Sb4SSeTe4 (space group P1) was studied in PBE+D3(BJ), where its lattice constant a equals 4.167 Å, its b-axis lattice constant equals 7.217 Å and its c equals 9.972 Å.
Within r²SCAN, Hf<sub>2</sub>SiAs<sub>3</sub> (space group #115) is found to have a lattice constant a of 3.643 Å and a c of 8.160 Å.